Q: What does r2SCAN with HSE06 band edges give for Ga on Al's site in Al7BN8 (Cm) (an ordered alloy, on the 4b site with 4 N neighbours at a mean 1.90 Å) (remark: a further charge may be stable)?
A: The q_max (stable charge states) is 2 e and the lowest charge state that is stable is 0.00 e.

Task: estimate the r2SCAN with HSE06 band edges result for Fe on Ga's site in β-Ga2O3 (C2/m) (on the 4i site with 6 O neighbours at a mean 2.00 Å) (remark: a further charge may be stable; the carriers may be the host's own; a charge may not be stable; this method missed its lab check).
Answer: q_max (stable charge states) 2 e

Q: What does DD-RSH-CAM give for an iridium-on-molybdenum substitution in molybdenite (MoS₂) (P6₃/mmc, no. 194)?
A: The q_max (stable charge states) is 1 e and the lowest charge state that is stable is -1 e.

Task: estimate the DD-RSH-CAM result for P on Sn's site in α-SnO (P4/nmm) (remark: this method missed its lab check).
Answer: q_max (stable charge states) 1 e and lowest charge state that is stable 0.00 e

Task: estimate the HSE result for an interstitial fluorine atom in zircon-type HfO₄Si (remark: a lower state may be missing; this method missed its lab check).
Answer: q_max (stable charge states) 2 e and lowest charge state that is stable -1 e

Q: What does HSE give for niobium on a lattice site in diamond-cubic Ge (remark: a further charge may be stable; this method missed its lab check)?
A: The q_max (stable charge states) is 1 e.

Q: What does HSE give for Ba on Ce's site in ceria (CeO2) (Fm-3m)?
A: The q_max (stable charge states) is 2 e and the lowest charge state that is stable is -2 e.

Q: What does r2SCAN with HSE06 band edges give for Zn on C's site in 3C-SiC (F-43m) (remark: a further charge may be stable)?
A: The q_max (stable charge states) is 4 e and the lowest charge state that is stable is 0.00 e.

Q: What does HSE give for an interstitial fluorine atom in 2H-Se₂W (P6₃/mmc, no. 194) (remark: a lower state may be missing; this method missed its lab check)?
A: The q_max (stable charge states) is 0.00 e and the lowest charge state that is stable is -1 e.

Task: estimate the DD-RSH-CAM result for an oxygen-on-sulfur substitution in zinc-blende CdS.
Answer: q_max (stable charge states) 2 e and lowest charge state that is stable 0.00 e

Q: What does r2SCAN with HSE06 band edges give for B on Al's site in InAl7N8 (Cm) (an ordered alloy, on the 4b site with 4 N neighbours at a mean 1.89 Å)?
A: The q_max (stable charge states) is 1 e and the lowest charge state that is stable is 0.00 e.

Task: estimate the HSE result for an interstitial hydrogen atom in beta-N₄Si₃ (remark: a lower state may be missing).
Answer: q_max (stable charge states) 1 e and lowest charge state that is stable -1 e

Q: What does HSE give for CO on P's site in free-standing monolayer phosphorene?
A: The upper end of the range of stable charges is 0.00 e and the stable charge state, min. is -1 e.

Q: What does r2SCAN with HSE06 band edges give for Zr on La's site in hexagonal La2O3 (P-3m1) (remark: a charge may not be stable; a lower state may be missing; a further charge may be stable; this method missed its lab check)?
A: The q_max (stable charge states) is 1 e.

Task: estimate the HSE result for interstitial N inside the layer in free-standing monolayer MoSi2N4.
Answer: upper end of the range of stable charges 1 e and stable charge state, min. -1 e

Task: estimate the HSE result for an interstitial sodium atom in WO₃ (tungsten oxide) (P2₁/c, no. 14) (remark: a lower state may be missing; this method missed its lab check).
Answer: q_max (stable charge states) 1 e and lowest charge state that is stable 0.00 e

Q: What does dielectric-dependent range-separated hybrid r2SCAN give for Pb-for-In substitution in a freestanding monolayer of InSe?
A: The upper end of the range of stable charges is 1 e and the stable charge state, min. is -1 e.

Q: What does HSE give for Si on Se's site in cristobalite-like GeSe2 (I-42d) (remark: a further charge may be stable)?
A: The q_max (stable charge states) is 2 e and the lowest charge state that is stable is -2 e.

Task: estimate the r2SCAN with HSE06 band edges result for interstitial Na in wurtzite InN (P63mc) (remark: a lower state may be missing; this method missed its lab check).
Answer: q_max (stable charge states) 1 e and lowest charge state that is stable 0.00 e

Q: What does HSE give for Sb on Si's site in GeSi3 (P-4m2) (an ordered alloy, on the 2g site with 2 Si + 2 Ge neighbours at a mean 2.38 Å) (remark: a further charge may be stable; this method missed its lab check)?
A: The q_max (stable charge states) is 1 e and the lowest charge state that is stable is 0.00 e.

Task: estimate the r2SCAN with HSE06 band edges result for a bromine-on-arsenic substitution in zinc-blende AlAs (F4̄3m, no. 216).
Answer: q_max (stable charge states) 2 e and lowest charge state that is stable 0.00 e

Q: What does r2SCAN with HSE06 band edges give for an interstitial hydrogen atom in tetragonal O₃PbTi (remark: a lower state may be missing)?
A: The q_max (stable charge states) is 1 e and the lowest charge state that is stable is -1 e.

Task: estimate the DD-RSH-CAM result for an interstitial lithium atom in ZnInGaO₄ (zinc indium gallium oxide) (R3m, no. 160) (remark: a lower state may be missing; this method missed its lab check).
Answer: q_max (stable charge states) 1 e and lowest charge state that is stable 0.00 e

Q: What does DD-RSH-CAM give for an oxygen-on-nitrogen substitution in anosovite-type N₅Ta₃ (site 8f (3 × Ta, mean bond length 2.01 Å)) (remark: a further charge may be stable; this method missed its lab check)?
A: The q_max (stable charge states) is 1 e and the lowest charge state that is stable is 0.00 e.

Q: What does r2SCAN with HSE06 band edges give for interstitial Na in ferroelectric LiTaO3 (R3c) (remark: a lower state may be missing; the guest may have taken a host atom's site; a further charge may be stable)?
A: The q_max (stable charge states) is 1 e.

Q: What does HSE give for a silicon-on-arsenic substitution in α-As₂Te₃ (4i Wyckoff site, 6 Te neighbours, mean distance 2.87 Å) (remark: this method missed its lab check)?
A: The q_max (stable charge states) is 1 e and the lowest charge state that is stable is -1 e.

Task: estimate the r2SCAN with HSE06 band edges result for an interstitial iron atom in B₄C (Cm, no. 8) (remark: a lower state may be missing).
Answer: q_max (stable charge states) 2 e and lowest charge state that is stable -2 e

Q: What does HSE give for a fluorine-on-oxygen substitution in periclase (MgO) (remark: a further charge may be stable; this method missed its lab check)?
A: The q_max (stable charge states) is 1 e and the lowest charge state that is stable is 0.00 e.

Q: What does HSE give for interstitial F in wurtzite ZnO (P63mc) (remark: a lower state may be missing; a further charge may be stable; this method missed its lab check)?
A: The q_max (stable charge states) is 0.00 e and the lowest charge state that is stable is -1 e.

Q: What does r2SCAN+rVV10 with HSE06 band edges give for Se on P's site in In4AsP3 (P-43m) (an ordered alloy) (remark: this method missed its lab check)?
A: The q_max (stable charge states) is 1 e and the lowest charge state that is stable is 0.00 e.

Task: estimate the r2SCAN with HSE06 band edges result for interstitial Si in HfZrO4 (P-1) (an ordered alloy) (remark: a further charge may be stable; a lower state may be missing).
Answer: q_max (stable charge states) 4 e and lowest charge state that is stable 0.00 e

Q: What does DD-RSH-CAM give for an arsenic-on-titanium substitution in rutile O₂Ti (P4₂/mnm, no. 136) (remark: this method missed its lab check)?
A: The q_max (stable charge states) is 1 e and the lowest charge state that is stable is -1 e.